Fe7Al (I4/mmm), +2.4% biaxial strain in the (001) plane
functional: HSE06
magnetic moment: 2.4 μ_B/atom

infinite-layer YNiO2
functional: MACE-MPA-0 (machine-learned potential)
elastic stiffness constant C44: 37.43 GPa
polycrystalline Poisson's ratio ν (Hill average): 0.308
polycrystalline longitudinal sound velocity: 6.562 km/s
polycrystalline transverse sound velocity: 3.453 km/s
θ_D from the mean sound velocity: 502.7 K

Yb3InN2 (#194)
functional: optPBE-vdW
V/N: 20 Å³/atom

theta-Al2Cu
functional: OFR2
DOS within ~0.4 eV of E_F: 0.336 states/eV per atom

La2AlSi2 (#71)
functional: r2SCAN+SOC
V/N: 24 Å³/atom

Nb2TiTa5 (#44)
functional: MACE-MPA-0 (machine-learned potential)
K_0: 170 GPa

Yb2Eu2Bi2O (#139), +3% biaxial strain in the (001) plane
functional: PBEsol
remark: doubtful: the average over energy may be far from the value at the Fermi level itself, and can even change the other way
DOS within ~0.2 eV of E_F: 1.177 states/eV per atom

Ni5Pt3 (#119)
functional: optPBE-vdW
magnetic moment: 0.5 μ_B/atom